AgNO3 (R-3c) | GGA-PBEsol | average electronic part of the relative permittivity: 4.078 | long-wavelength index of refraction (isotropic average): 2.019 | extraordinary minus ordinary refractive index: -0.454; vs measured: AgNO3 (Pbca): refractive index 1.744 (293 K)